Calculated properties

Calculations on a-HfO2 with a crystalline NbTiN2 metal gate, with 4.5 interfacial O atoms per nm² with DFT-r2SCAN (remark: a learned potential made the glass; this method failed its lab check) yield an effective work function of 4.852 eV. Calculations on a film of niobium(110) on tantalum nitride (10−10) (tungsten carbide type) with r2SCAN+rVV10 yield a spacing of 1.78 Å.